Relaxed structures from a DFT study of an O vacancy near the interface of amorphous Al2O3 on SnO(001)

They can include metastable forms and reference structures, such as a clean host or a free molecule. Learned potentials proposed many of the starting structures, and made any amorphous part.

A reaction's end (Al50H2O122Sn48), relaxed in r2SCAN+rVV10:
222
Lattice="10.7281 0 0 0 10.7281 0 0 0 28.4067" pbc="T T T"
Sn 1.732 2.003 1.719
Sn 7.065 1.952 1.682
Sn 4.512 4.602 1.681
Sn 9.932 4.713 1.652
Sn 7.142 7.364 1.657
Sn 9.692 10.097 1.665
Sn 1.824 7.412 1.849
Sn 4.291 9.972 1.884
O 8.524 3.355 2.711
O 0.287 0.718 2.845
O 5.903 5.938 2.813
O 3.22 5.995 2.83
O 8.587 6.042 2.796
O 0.347 8.777 2.808
O 5.644 0.575 2.866
O 8.313 0.692 2.945
O 3.159 3.31 2.901
O 5.836 3.256 2.94
O 0.467 3.4 2.938
O 0.554 6.091 2.911
O 5.713 8.614 2.859
O 8.402 8.728 2.884
O 2.95 0.636 2.976
O 3.026 8.656 3.159
Sn 7.233 4.648 3.949
Sn 9.748 2.048 3.992
Sn 1.843 4.671 4.038
Sn 9.804 7.395 3.986
Sn 7.051 10.018 4.032
Sn 4.418 1.97 4.063
Sn 4.515 7.25 4.062
Sn 1.592 10.082 4.088
Sn 1.736 1.918 6.521
Sn 7.096 1.904 6.515
Sn 4.535 4.561 6.519
Sn 9.898 4.614 6.504
Sn 1.804 7.284 6.517
Sn 7.169 7.273 6.514
Sn 4.363 9.926 6.524
Sn 9.722 9.974 6.518
O 5.686 0.536 7.634
O 0.324 0.59 7.644
O 3.157 3.229 7.641
O 8.523 3.262 7.596
O 3.213 5.912 7.632
O 8.577 5.947 7.648
O 0.375 8.634 7.61
O 5.745 8.584 7.631
O 3.001 0.546 7.684
O 8.362 0.582 7.713
O 5.84 3.218 7.747
O 0.468 3.272 7.72
O 5.901 5.901 7.675
O 0.538 5.954 7.694
O 8.43 8.624 7.729
O 3.068 8.591 7.759
Sn 4.42 1.874 8.818
Sn 9.779 1.922 8.8
Sn 1.853 4.591 8.806
Sn 7.224 4.579 8.804
Sn 4.489 7.237 8.81
Sn 9.851 7.282 8.808
Sn 1.68 9.949 8.812
Sn 7.043 9.944 8.817
Sn 9.917 4.453 11.247
Sn 1.734 1.789 11.251
Sn 4.618 4.487 11.289
Sn 1.906 7.203 11.283
Sn 7.134 7.217 11.297
Sn 9.694 9.929 11.288
Sn 7.071 1.825 11.364
Sn 4.357 9.858 11.37
O 3.201 3.119 12.295
O 0.374 8.534 12.34
O 0.278 0.508 12.381
O 8.544 3.171 12.398
O 3.284 5.826 12.385
O 0.605 5.854 12.421
O 8.64 5.858 12.357
O 2.953 0.464 12.489
O 5.647 0.481 12.508
O 8.319 0.469 12.521
O 0.504 3.161 12.473
O 5.968 5.84 12.472
O 5.763 8.532 12.458
O 5.855 3.167 12.617
O 3.067 8.506 12.62
O 8.45 8.51 12.575
Sn 9.895 7.17 13.357
Sn 1.941 4.444 13.512
Sn 9.81 1.853 13.632
Sn 7.261 4.517 13.644
Sn 1.647 9.892 13.647
Sn 4.358 1.831 13.655
Sn 4.506 7.147 13.686
Sn 7.031 9.87 13.671
O 10.499 4.572 15.624
H 7.101 1.702 15.738
H 6.438 2.036 15.847
Al 10.426 6.533 15.877
O 1.534 6.26 16.045
O 3.08 8.818 16.388
Al 1.395 4.537 16.533
O 0.135 8.204 16.655
O 8.966 6.083 16.917
Al 1.904 7.714 16.945
O 2.645 3.524 17.045
Al 9.552 4.409 17.109
O 8.963 0.081 17.309
O 0.62 1.66 17.294
O 8.677 2.991 17.604
Al 9.929 9.315 17.633
Al 3.863 9.786 17.567
O 5.851 4.059 17.664
Al 2.245 2.034 17.809
O 3.436 0.719 17.885
Al 9.764 1.559 17.889
O 8.359 8.574 17.958
O 0.311 4.721 18.054
Al 7.429 10.256 18.194
Al 6.998 3 18.386
Al 8.382 6.877 18.381
O 4.396 6.691 18.478
O 1.75 7.112 18.646
O 6.744 1.246 18.709
O 6.775 6.683 18.899
Al 5.545 7.981 18.914
Al 5.758 5.184 19.004
O 3.044 9.343 19.088
O 0.015 9.441 19.214
Al 0.518 5.926 19.368
O 9.647 1.26 19.605
O 9.475 6.205 19.587
O 2.236 1.963 19.673
Al 3.258 6.173 19.685
Al 3.035 0.295 19.822
O 7.107 4.11 19.806
Al 1.601 8.583 19.938
O 7.732 10.146 19.98
O 1.911 5.029 20.195
O 4.589 5.161 20.427
Al 6.449 0.791 20.478
Al 9.579 10.09 20.465
O 4.582 0.598 20.656
O 5.703 8.425 20.688
Al 2.119 3.324 20.81
O 0.561 7.288 20.78
O 3.01 7.38 21.02
Al 10.009 2.044 21.087
O 1.908 10.014 21.092
O 8.964 8.483 21.315
O 6.265 2.313 21.426
Al 9.431 6.696 21.368
Al 7.246 9.014 21.533
O 0.601 3.071 21.611
Al 7.266 3.907 21.574
O 10.079 0.419 21.845
O 3.583 3.184 21.806
O 8.868 3.168 21.832
O 7.881 5.82 21.901
Al 4.478 7.943 21.894
Al 4.642 1.809 21.973
Al 1.5 6.441 22.08
O 6.867 10.689 22.11
Al 4.36 4.861 22.219
O 10.595 5.601 22.358
O 5.001 6.513 22.722
Al 2.112 9.499 22.751
Al 10.124 3.921 22.939
O 2.646 5.303 22.899
O 6.03 4.34 23.016
O 3.873 9.228 22.962
Al 6.741 6.354 23.148
O 6.925 8.248 23.099
O 1.504 7.863 23.231
Al 7.398 0.615 23.623
Al 10.514 0.585 23.56
O 4.402 1.088 23.562
O 10.5 2.307 23.939
O 1.38 10.629 23.853
O 7.303 2.274 24.13
O 8.96 10.682 24.134
O 9.124 4.412 24.351
Al 4.679 9.983 24.361
Al 2.668 4.832 24.63
Al 5.876 3.36 24.681
O 4.009 3.679 24.654
O 6.426 10.403 24.831
O 7.154 6.63 24.855
Al 1.456 7.454 24.94
Al 6.944 8.443 24.907
Al 3.746 1.837 25.102
O 1.082 4.307 25.196
O 5.146 8.408 25.258
Al 8.4 2.989 25.433
O 2.898 6.443 25.412
O 10.68 6.729 25.47
Al 0.5 2.552 25.583
O 3.613 10.616 25.639
O 2.107 1.843 25.71
Al 10.096 5.035 25.709
Al 1.696 0.007 25.82
O 1.435 8.918 25.82
O 5.306 2.04 25.895
O 6.994 4.026 25.91
Al 9.104 10.6 25.924
O 10.702 0.592 25.977
O 8.479 8.863 26.036
Al 4.329 7.208 26.302
Al 6.33 0.745 26.436
O 8.034 1.189 26.43
Al 7.073 5.711 26.358
O 9.865 3.329 26.46
Al 9.601 7.555 26.682
O 8.78 5.977 26.87
O 5.551 6.221 27
O 3.432 8.241 27.437
Al 3.895 9.995 27.4
Al 1.61 8.688 27.61
O 5.539 10.502 27.596
O 2.14 10.409 27.699
O 10.687 8.154 27.899

A reaction's end (Al50H2O122Sn48), relaxed in r2SCAN+rVV10:
222
Lattice="10.7281 0 0 0 10.7281 0 0 0 28.4067" pbc="T T T"
Sn 7.109 1.934 1.682
Sn 1.774 1.995 1.72
Sn 4.55 4.583 1.678
Sn 9.97 4.705 1.651
Sn 7.17 7.345 1.657
Sn 9.722 10.092 1.668
Sn 1.844 7.403 1.849
Sn 4.319 9.956 1.881
O 8.569 3.342 2.705
O 0.328 0.712 2.841
O 5.934 5.917 2.816
O 3.248 5.985 2.812
O 8.617 6.03 2.792
O 0.371 8.772 2.812
O 5.682 0.551 2.857
O 5.882 3.233 2.936
O 3.204 3.298 2.906
O 0.511 3.395 2.933
O 0.582 6.084 2.918
O 5.737 8.594 2.853
O 8.426 8.714 2.875
O 2.99 0.625 2.976
O 8.351 0.68 2.957
O 3.051 8.642 3.153
Sn 7.271 4.63 3.947
Sn 9.792 2.04 3.993
Sn 1.882 4.662 4.038
Sn 9.83 7.385 3.987
Sn 7.082 10.001 4.031
Sn 4.462 1.952 4.062
Sn 4.542 7.232 4.056
Sn 1.626 10.073 4.088
Sn 1.795 1.904 6.519
Sn 7.153 1.881 6.512
Sn 4.583 4.542 6.517
Sn 9.948 4.598 6.502
Sn 7.213 7.249 6.509
Sn 1.849 7.268 6.515
Sn 4.417 9.908 6.521
Sn 9.777 9.958 6.514
O 5.746 0.512 7.632
O 0.385 0.576 7.638
O 3.212 3.212 7.643
O 8.578 3.24 7.591
O 3.257 5.896 7.626
O 8.621 5.926 7.646
O 0.424 8.621 7.609
O 5.795 8.562 7.627
O 3.061 0.531 7.68
O 8.422 0.562 7.711
O 5.893 3.196 7.735
O 0.523 3.259 7.712
O 0.582 5.939 7.693
O 5.945 5.877 7.674
O 8.479 8.602 7.713
O 3.118 8.574 7.751
Sn 4.479 1.855 8.815
Sn 9.838 1.905 8.796
Sn 1.904 4.575 8.806
Sn 7.273 4.555 8.801
Sn 4.536 7.218 8.808
Sn 9.897 7.266 8.804
Sn 1.737 9.934 8.809
Sn 7.101 9.92 8.811
Sn 9.987 4.434 11.247
Sn 9.786 9.911 11.248
Sn 1.828 1.78 11.261
Sn 7.152 1.802 11.328
Sn 4.666 4.467 11.304
Sn 1.969 7.175 11.294
Sn 7.184 7.176 11.276
Sn 4.429 9.836 11.357
O 3.276 3.102 12.338
O 0.445 8.517 12.334
O 0.372 0.486 12.361
O 8.615 3.144 12.379
O 0.657 5.835 12.437
O 3.333 5.804 12.418
O 8.688 5.825 12.356
O 5.824 8.499 12.429
O 3.048 0.45 12.497
O 8.419 0.449 12.469
O 5.739 0.456 12.475
O 0.575 3.144 12.469
O 6.02 5.81 12.485
O 8.523 8.481 12.495
O 5.932 3.138 12.585
O 3.133 8.49 12.61
Sn 9.943 7.161 13.337
Sn 1.991 4.419 13.544
Sn 9.876 1.818 13.61
Sn 7.328 4.478 13.635
Sn 7.129 9.844 13.638
Sn 1.717 9.879 13.633
Sn 4.477 1.799 13.657
Sn 4.577 7.138 13.685
O 10.497 4.59 15.63
Al 10.429 6.542 15.867
O 1.533 6.241 16.058
O 3.055 8.79 16.391
Al 1.375 4.527 16.595
O 0.147 8.199 16.663
H 6.468 10.362 16.803
O 8.935 6.124 16.888
Al 1.891 7.678 16.967
Al 9.515 4.455 17.088
O 2.715 3.699 17.234
O 9.157 0.153 17.28
O 0.681 1.924 17.278
O 8.676 3.027 17.589
O 5.872 4.128 17.631
Al 9.937 9.317 17.625
Al 3.682 9.834 17.566
O 3.419 0.775 17.89
Al 9.846 1.653 17.881
Al 2.305 2.154 17.874
O 8.345 8.636 17.897
Al 7.51 10.478 18
O 0.248 4.758 18.072
H 5.251 9.219 18.085
Al 8.327 6.949 18.335
Al 7.012 3.083 18.375
O 4.306 6.645 18.489
O 6.786 1.377 18.746
O 1.701 7.108 18.677
O 6.716 6.726 18.878
Al 5.706 5.191 19.001
Al 5.411 7.882 19.025
O 2.901 9.394 19.078
O 10.7 9.447 19.234
Al 0.439 5.95 19.382
O 9.659 1.298 19.584
O 9.4 6.261 19.568
O 2.209 1.98 19.722
Al 3.169 6.142 19.705
O 7.057 4.167 19.817
Al 2.968 0.307 19.881
O 7.639 10.159 19.868
Al 1.518 8.6 19.963
O 1.82 5.035 20.246
Al 6.44 0.836 20.44
O 4.531 5.163 20.443
Al 9.483 10.112 20.422
O 4.557 0.599 20.643
O 5.607 8.437 20.711
O 0.49 7.304 20.801
Al 2.066 3.336 20.865
O 2.954 7.387 21.022
Al 9.959 2.06 21.09
O 1.864 10.027 21.129
O 8.881 8.511 21.285
O 6.219 2.336 21.429
Al 9.359 6.722 21.355
Al 7.175 9.033 21.512
Al 7.213 3.929 21.577
O 0.554 3.058 21.662
O 9.992 0.426 21.828
O 3.544 3.183 21.831
O 8.818 3.19 21.822
O 7.819 5.849 21.901
Al 4.398 7.941 21.936
Al 4.611 1.807 21.969
Al 1.427 6.434 22.088
O 6.875 10.718 22.068
Al 4.311 4.859 22.24
O 10.521 5.606 22.35
O 4.939 6.514 22.747
Al 2.047 9.499 22.783
O 2.586 5.301 22.903
Al 10.065 3.93 22.95
O 5.989 4.356 23.025
O 3.806 9.23 22.989
O 6.853 8.271 23.088
Al 6.686 6.371 23.154
O 1.448 7.857 23.243
Al 10.449 0.589 23.537
Al 7.364 0.62 23.611
O 4.356 1.084 23.556
O 1.306 10.637 23.866
O 10.41 2.3 23.961
O 7.257 2.278 24.123
O 8.916 10.676 24.143
O 9.07 4.425 24.358
Al 4.63 9.99 24.373
O 3.962 3.686 24.647
Al 2.613 4.832 24.636
Al 5.832 3.367 24.681
O 6.382 10.412 24.816
O 7.118 6.651 24.853
Al 6.901 8.461 24.904
Al 1.408 7.455 24.954
Al 3.696 1.842 25.096
O 1.025 4.304 25.191
O 5.103 8.417 25.263
Al 8.357 2.99 25.43
O 2.85 6.444 25.416
O 10.633 6.732 25.48
Al 0.441 2.545 25.595
O 3.562 10.627 25.645
O 2.057 1.849 25.704
Al 10.045 5.039 25.719
Al 1.643 0.015 25.839
O 1.392 8.924 25.827
O 5.258 2.047 25.887
O 6.949 4.033 25.906
Al 9.064 10.609 25.934
O 10.656 0.604 26.023
O 8.435 8.872 26.046
Al 4.286 7.212 26.3
Al 6.287 0.757 26.426
O 7.989 1.202 26.421
Al 7.03 5.718 26.352
O 9.813 3.338 26.469
Al 9.555 7.561 26.693
O 8.732 5.983 26.875
O 5.506 6.221 26.99
O 3.394 8.245 27.434
Al 3.857 9.999 27.406
Al 1.573 8.686 27.62
O 5.502 10.507 27.582
O 2.103 10.409 27.712
O 10.651 8.149 27.907

A reaction's end (Al50H2O122Sn48), relaxed in r2SCAN+rVV10:
222
Lattice="10.7281 0 0 0 10.7281 0 0 0 28.4067" pbc="T T T"
Sn 9.984 4.76 1.641
Sn 7.174 7.413 1.644
Sn 7.116 1.999 1.665
Sn 1.787 2.05 1.716
Sn 4.552 4.661 1.671
Sn 9.739 10.137 1.659
Sn 1.851 7.463 1.866
Sn 4.321 10.026 1.88
O 8.579 3.399 2.698
O 5.689 0.628 2.847
O 0.339 0.761 2.831
O 5.939 5.994 2.813
O 3.255 6.055 2.828
O 8.623 6.086 2.772
O 5.744 8.67 2.849
O 0.376 8.823 2.829
O 8.362 0.736 2.93
O 5.893 3.309 2.918
O 0.523 3.442 2.93
O 3.213 3.368 2.898
O 0.587 6.133 2.92
O 8.433 8.769 2.872
O 3 0.697 2.988
O 3.055 8.711 3.164
Sn 7.28 4.697 3.932
Sn 9.799 2.092 3.978
Sn 1.888 4.718 4.037
Sn 9.828 7.435 3.984
Sn 7.091 10.069 4.016
Sn 4.476 2.029 4.053
Sn 4.555 7.307 4.058
Sn 1.634 10.139 4.093
Sn 1.808 1.984 6.509
Sn 7.167 1.963 6.499
Sn 4.587 4.646 6.505
Sn 9.951 4.657 6.49
Sn 1.853 7.349 6.504
Sn 7.217 7.333 6.499
Sn 4.431 10.012 6.51
Sn 9.79 10.017 6.505
O 0.402 0.637 7.621
O 5.762 0.615 7.633
O 3.219 3.315 7.627
O 8.587 3.304 7.597
O 3.259 5.998 7.628
O 8.621 5.988 7.626
O 0.434 8.682 7.616
O 5.805 8.666 7.612
O 3.08 0.633 7.685
O 8.44 0.626 7.691
O 0.531 3.32 7.707
O 5.904 3.299 7.708
O 0.583 6.002 7.67
O 5.944 5.982 7.677
O 3.126 8.676 7.726
O 8.489 8.665 7.714
Sn 4.493 1.962 8.802
Sn 9.852 1.965 8.785
Sn 7.277 4.641 8.787
Sn 1.906 4.659 8.793
Sn 4.54 7.327 8.797
Sn 9.902 7.325 8.795
Sn 1.751 10.017 8.799
Sn 7.115 10.005 8.802
Sn 1.835 1.863 11.236
Sn 9.984 4.494 11.219
Sn 4.661 4.633 11.24
Sn 7.176 1.89 11.295
Sn 1.961 7.298 11.288
Sn 7.195 7.297 11.273
Sn 9.818 9.955 11.263
Sn 4.451 9.986 11.364
O 3.276 3.257 12.251
O 8.68 5.884 12.325
O 0.403 0.538 12.35
O 8.444 0.501 12.439
O 0.576 3.199 12.447
O 8.62 3.201 12.377
O 0.643 5.892 12.39
O 3.328 5.953 12.404
O 0.455 8.568 12.399
O 5.848 8.654 12.432
O 3.079 0.603 12.517
O 5.772 0.605 12.497
O 5.938 3.296 12.474
O 6.009 5.96 12.469
O 8.531 8.538 12.547
O 3.151 8.638 12.587
Sn 9.943 7.187 13.354
Sn 1.995 4.519 13.498
Sn 9.897 1.887 13.599
Sn 4.489 2.005 13.603
Sn 7.316 4.577 13.59
Sn 7.158 9.958 13.627
Sn 4.581 7.267 13.67
Sn 1.751 9.991 13.656
O 10.457 4.516 15.63
H 4.717 0.24 15.825
H 5.075 10.302 15.8
Al 10.379 6.479 15.886
O 1.482 6.199 16.076
O 3.019 8.749 16.418
Al 1.338 4.479 16.559
O 0.083 8.151 16.668
O 8.919 6.025 16.924
O 2.582 3.45 17.046
Al 1.846 7.652 16.975
Al 9.496 4.347 17.109
O 8.902 0.017 17.326
O 0.547 1.607 17.313
O 8.6 2.932 17.585
Al 3.804 9.73 17.584
O 5.777 4.005 17.685
Al 9.879 9.26 17.65
Al 2.168 1.977 17.837
O 3.353 0.657 17.919
Al 9.687 1.503 17.898
O 8.316 8.51 17.981
O 0.248 4.655 18.072
Al 7.371 10.182 18.213
Al 6.93 2.946 18.392
Al 8.332 6.813 18.395
O 4.345 6.638 18.503
O 6.681 1.186 18.708
O 1.693 7.054 18.671
O 6.725 6.627 18.911
Al 5.498 7.932 18.929
Al 5.704 5.134 19.021
O 3 9.28 19.114
O 10.695 9.395 19.231
Al 0.466 5.864 19.387
O 9.577 1.221 19.616
O 9.427 6.15 19.604
O 2.172 1.911 19.698
Al 3.209 6.12 19.71
Al 2.979 0.24 19.839
O 7.061 4.057 19.812
Al 1.55 8.529 19.958
O 7.682 10.097 19.997
O 1.863 4.971 20.207
Al 6.396 0.74 20.485
O 4.542 5.11 20.452
Al 9.529 10.042 20.48
O 4.53 0.548 20.669
O 5.656 8.368 20.709
Al 2.068 3.272 20.833
O 0.509 7.237 20.802
O 2.958 7.324 21.046
Al 9.955 2.003 21.096
O 1.856 9.961 21.111
O 8.917 8.437 21.331
O 6.216 2.264 21.43
Al 9.384 6.649 21.384
Al 7.197 8.966 21.548
O 0.546 3.026 21.629
Al 7.216 3.859 21.582
O 3.532 3.133 21.826
O 8.817 3.122 21.85
O 10.034 0.377 21.854
O 7.832 5.773 21.913
Al 4.43 7.89 21.914
Al 4.595 1.759 21.984
Al 1.449 6.396 22.106
O 6.819 10.642 22.123
Al 4.311 4.81 22.242
O 10.545 5.554 22.378
O 4.954 6.462 22.747
Al 2.066 9.45 22.77
O 2.596 5.254 22.92
Al 10.075 3.874 22.956
O 5.985 4.287 23.027
O 3.827 9.179 22.978
O 6.882 8.2 23.115
Al 6.696 6.308 23.163
O 1.457 7.816 23.255
Al 10.473 0.543 23.567
Al 7.359 0.57 23.632
O 4.361 1.041 23.574
O 1.335 10.584 23.869
O 10.456 2.262 23.958
O 7.262 2.228 24.144
O 8.921 10.638 24.146
O 9.082 4.366 24.372
Al 4.64 9.938 24.372
Al 5.835 3.314 24.693
O 3.968 3.636 24.667
Al 2.625 4.787 24.652
O 6.388 10.358 24.841
O 7.116 6.584 24.869
Al 6.906 8.398 24.921
Al 1.416 7.41 24.965
Al 3.705 1.792 25.113
O 1.041 4.261 25.222
O 5.108 8.364 25.271
Al 8.359 2.942 25.45
O 2.859 6.399 25.433
O 10.64 6.683 25.493
Al 0.457 2.504 25.603
O 2.067 1.798 25.722
Al 10.057 4.988 25.73
O 3.574 10.572 25.651
O 1.397 8.874 25.843
Al 1.656 10.691 25.838
O 5.265 1.995 25.907
O 6.951 3.981 25.925
Al 9.067 10.556 25.935
O 10.663 0.549 26
O 8.442 8.819 26.051
Al 4.293 7.168 26.317
Al 6.294 0.702 26.439
O 7.997 1.146 26.44
Al 7.035 5.666 26.372
O 9.823 3.283 26.481
Al 9.563 7.511 26.704
O 8.739 5.933 26.89
O 5.517 6.183 27.018
Al 3.861 9.958 27.41
O 3.403 8.204 27.453
Al 1.575 8.649 27.636
O 5.51 10.456 27.601
O 2.107 10.371 27.715
O 10.65 8.109 27.921

A reaction's end (Al50H2O122Sn48), relaxed in r2SCAN+rVV10:
222
Lattice="10.7281 0 0 0 10.7281 0 0 0 28.4067" pbc="T T T"
Sn 1.74 2.026 1.735
Sn 7.075 1.972 1.694
Sn 4.519 4.633 1.694
Sn 9.938 4.719 1.668
Sn 7.158 7.377 1.668
Sn 9.706 10.108 1.681
Sn 1.834 7.431 1.852
Sn 4.299 10.006 1.888
O 8.529 3.361 2.732
O 3.231 6.025 2.848
O 5.914 5.967 2.828
O 8.597 6.048 2.809
O 5.725 8.644 2.848
O 0.362 8.786 2.821
O 5.653 0.603 2.873
O 0.298 0.727 2.854
O 8.325 0.697 2.944
O 3.164 3.339 2.906
O 5.842 3.284 2.941
O 0.564 6.1 2.908
O 8.416 8.734 2.896
O 2.962 0.665 2.986
O 0.473 3.409 2.954
O 3.042 8.688 3.152
Sn 9.758 2.054 4.009
Sn 7.239 4.666 3.966
Sn 9.818 7.402 4
Sn 7.06 10.032 4.038
Sn 4.428 1.999 4.073
Sn 1.85 4.694 4.051
Sn 4.528 7.284 4.069
Sn 1.608 10.1 4.1
Sn 1.757 1.939 6.539
Sn 7.114 1.92 6.531
Sn 4.544 4.598 6.538
Sn 9.907 4.619 6.521
Sn 1.818 7.305 6.534
Sn 7.181 7.29 6.532
Sn 4.385 9.963 6.542
Sn 9.744 9.977 6.535
O 8.536 3.265 7.619
O 0.394 8.641 7.634
O 5.764 8.618 7.638
O 0.349 0.597 7.652
O 3.026 0.583 7.708
O 5.709 0.569 7.66
O 8.387 0.586 7.717
O 0.48 3.28 7.734
O 3.169 3.265 7.652
O 5.852 3.252 7.744
O 3.221 5.949 7.657
O 5.907 5.934 7.699
O 8.584 5.95 7.66
O 0.545 5.961 7.696
O 8.449 8.627 7.744
O 3.087 8.628 7.761
Sn 4.44 1.912 8.836
Sn 9.799 1.926 8.815
Sn 1.862 4.613 8.825
Sn 7.232 4.597 8.821
Sn 4.502 7.277 8.832
Sn 9.864 7.286 8.825
Sn 1.703 9.971 8.831
Sn 7.067 9.961 8.835
Sn 1.785 1.81 11.274
Sn 9.931 4.454 11.253
Sn 4.616 4.552 11.315
Sn 1.924 7.237 11.339
Sn 7.133 7.245 11.327
Sn 9.738 9.918 11.292
Sn 7.099 1.836 11.359
Sn 4.39 9.912 11.434
O 3.22 3.18 12.314
O 0.326 0.506 12.364
O 8.564 3.162 12.403
O 0.601 5.849 12.432
O 8.634 5.845 12.36
O 0.399 8.53 12.402
O 8.372 0.463 12.489
O 0.52 3.158 12.471
O 3.281 5.876 12.462
O 5.966 5.889 12.521
O 5.788 8.583 12.508
O 3.005 0.527 12.559
O 5.701 0.531 12.567
O 5.881 3.22 12.569
O 8.476 8.5 12.574
O 3.089 8.564 12.667
Sn 9.892 7.157 13.375
Sn 1.938 4.451 13.537
Sn 9.835 1.842 13.623
Sn 7.274 4.524 13.645
Sn 4.42 1.907 13.7
Sn 4.527 7.198 13.744
Sn 1.667 9.938 13.689
Sn 7.091 9.906 13.704
O 10.402 4.526 15.642
Al 10.348 6.461 15.894
O 1.456 6.157 16.079
O 2.92 8.736 16.3
H 5.011 10.507 16.282
Al 1.304 4.428 16.548
O 0.091 8.138 16.643
Al 1.835 7.621 16.921
O 8.885 6.047 16.953
O 2.612 3.512 17.12
Al 9.471 4.371 17.135
Al 3.784 9.949 17.145
O 8.999 0.048 17.313
O 0.427 1.992 17.293
O 8.534 2.984 17.598
Al 9.961 9.277 17.634
O 5.733 4.045 17.704
O 2.841 0.51 17.88
Al 9.633 1.591 17.899
Al 2.054 2.084 17.906
O 8.44 8.551 18.033
H 6.147 9.269 17.996
O 0.235 4.718 18.076
Al 7.501 10.202 18.223
Al 6.892 2.997 18.402
Al 8.302 6.863 18.417
O 4.335 6.615 18.474
O 6.743 1.212 18.705
O 1.706 7.17 18.67
O 6.667 6.773 18.892
O 3.954 9.315 18.86
Al 5.704 5.235 18.988
Al 5.31 8.055 18.994
O 0.047 9.433 19.229
Al 0.459 5.893 19.378
O 9.625 1.242 19.611
O 9.424 6.197 19.618
Al 3.199 0.19 19.669
O 2.303 1.97 19.716
Al 3.244 6.115 19.713
O 7.08 4.148 19.793
Al 1.473 8.473 19.959
O 7.754 10.145 20.011
O 1.876 5.026 20.209
Al 6.487 0.789 20.482
O 4.579 5.158 20.473
Al 9.572 10.085 20.472
O 4.632 0.628 20.62
O 5.715 8.408 20.745
Al 2.143 3.311 20.838
O 0.515 7.241 20.813
O 2.111 9.889 20.87
O 3.004 7.372 20.996
Al 10.031 2.032 21.083
O 8.976 8.48 21.338
O 6.294 2.319 21.42
Al 9.403 6.681 21.392
O 0.605 3.076 21.604
Al 7.273 3.917 21.555
Al 7.25 9.002 21.552
O 10.167 0.395 21.825
O 3.597 3.183 21.847
O 8.873 3.155 21.816
O 7.871 5.807 21.917
Al 4.481 7.91 21.91
Al 4.664 1.81 21.953
Al 1.481 6.397 22.095
O 6.869 10.684 22.119
Al 4.369 4.845 22.256
O 10.579 5.585 22.383
Al 2.166 9.493 22.645
O 4.989 6.5 22.771
Al 10.119 3.901 22.936
O 2.639 5.291 22.911
O 3.898 9.227 22.942
O 6.047 4.336 23.029
O 6.946 8.229 23.115
Al 6.738 6.339 23.17
O 1.525 7.872 23.182
O 4.437 1.084 23.545
Al 7.405 0.619 23.621
Al 10.552 0.573 23.566
O 1.443 10.627 23.744
O 10.527 2.304 23.915
O 7.323 2.274 24.137
O 8.972 10.678 24.095
Al 4.703 9.98 24.347
O 9.136 4.394 24.358
Al 2.684 4.833 24.647
Al 5.901 3.362 24.688
O 4.032 3.688 24.658
O 6.447 10.399 24.833
O 7.168 6.619 24.87
Al 1.476 7.466 24.9
Al 6.96 8.433 24.911
Al 3.775 1.835 25.082
O 1.103 4.306 25.211
O 5.16 8.405 25.248
Al 8.418 2.979 25.446
O 2.912 6.455 25.4
O 10.7 6.729 25.433
Al 0.525 2.555 25.555
O 3.643 10.62 25.625
O 2.128 1.835 25.667
Al 10.117 5.029 25.705
Al 1.741 0.002 25.782
O 1.465 8.926 25.78
O 0.004 0.562 25.87
O 5.328 2.035 25.89
O 7.014 4.018 25.93
Al 9.121 10.584 25.884
O 8.501 8.854 26.015
Al 4.345 7.213 26.298
Al 6.354 0.74 26.432
O 8.066 1.173 26.42
Al 7.092 5.704 26.373
O 9.894 3.308 26.454
Al 9.627 7.549 26.656
O 8.813 5.97 26.86
O 5.565 6.223 27
O 3.447 8.25 27.428
Al 3.913 10.005 27.401
Al 1.629 8.696 27.58
O 5.562 10.497 27.589
O 2.151 10.419 27.663
O 10.713 8.158 27.861
